Calculated properties

At the hybrid DFT (HSE06) level, a 2D slab of MoW$_{2}$S$_{3}$Te$_{3}$ (remark: doubtful: it includes the strain energy of another functional's geometry) shows an enthalpy of mixing from the two-dimensional end members MoSTe and WSTe of the same structure type of -3.105 meV per atom.